1. ReSSe (space group P3m1): rev-vdW-DF2 ΔE_f -0.24 eV atom⁻¹
2. N2OZr2 (space group I4/mmm): DFT-PBEsol ΔE_f -2.23 eV atom⁻¹
3. As2Ba2Ca (space group Ibam): DFT-HSE06 computed min. direct gap 1.195 eV
4. CdO4SnZn2 (space group Pmm2): MACE-MPA-0 (machine-learned potential) (remark: doubtful: it relaxed to a cell whose proportions differ from the given one's by over 8%) ΔE_f -1.17 eV atom⁻¹
5. Fe2NiSe4 (space group C2/m), under biaxial strain of -1.5% in the (001) plane: DFT-r2SCAN density of electronic states g(E) within roughly 0.2 eV on either side of the Fermi level 0.555 states/eV per atom, electron spin polarization in an energy window around E_F 4.65 %, maximum atom-resolved spin moment 2.846 μB, strain energy 3.061 meV atom⁻¹, average in-plane stress (σ_xx + σ_yy)/2 (tensile > 0) -1.652 GPa
6. GaIn3O16P4 (space group C2): LDA+U average electron effective mass 0.31 mₑ
7. B4P3As (space group I-42m), -2% uniaxial strain along [001]: DFT-PBEsol a 4.603 angstrom, unit cell dimension c 8.980 angstrom, density 3.684 g/cm³, mean nearest-neighbor separation 1.961 angstrom, shortest As–neighbor distance in the first coordination shell 2.045 angstrom, d_max from As to its first coordination shell 2.045 angstrom
8. AgAs2Na5S8 (space group Pm), +0.75% [010] uniaxial strain: DFT-PBEsol strain energy 0.086 meV atom⁻¹, applied uniaxial stress (σ > 0 for tension) 0.233 GPa
9. AlIn3Mo2Sc (space group Cmmm), Cmmm-type order, 25% pairs of dissimilar atoms: DFT-HSE06 density of electronic states g(E) within roughly 0.4 eV on either side of the Fermi level 0.416 states/eV per atom
10. Ga8S3Se4Te (space group P3m1): HSE06+D3 cell volume per atom 24.6 Å3/atom
11. Ni7Ta (space group P-6m2): MACE-MPA-0 (machine-learned potential) cell volume per atom 11.7 Å3/atom
12. AgZnBi (space group C2/m), +2.4% biaxial strain in the (010) plane: r²SCAN+SOC density of electronic states g(E) within roughly 0.2 eV on either side of the Fermi level 0.270 states/eV per atom
13. GaLaNiSi (space group Cmcm): DFT-PBEsol density of electronic states g(E) within roughly 0.2 eV on either side of the Fermi level 0.588 states/eV per atom, arithmetic mean of the Voigt and Reuss shear moduli 55.05 GPa, isotropic Young's modulus in the Voigt–Reuss–Hill (VRH) scheme 140.2 GPa, Poisson's ratio ν_H in the Hill approximation 0.274, polycrystalline longitudinal sound velocity 5.143 km/s, speed of sound (shear waves, polycrystal) 2.871 km/s
14. PbB2Te4 (space group I422): DFT-r2SCAN harmonic average of the effective mass of holes over crystal directions 0.342 mₑ, arithmetic mean of the Voigt and Reuss shear moduli 19.11 GPa, isotropic Young's modulus in the Voigt–Reuss–Hill (VRH) scheme 48.60 GPa, elastic constant C11 48.69 GPa, elastic constant C12 27.56 GPa
15. Mg2NbSb3 (space group Cmcm): DFT-PBEsol cell volume per atom 23.6 Å3/atom
16. PtZn2Ge (space group P63/mmc), +3% biaxial strain in the (0001) plane: DFT-r2SCAN cell volume per atom 16.7 Å3/atom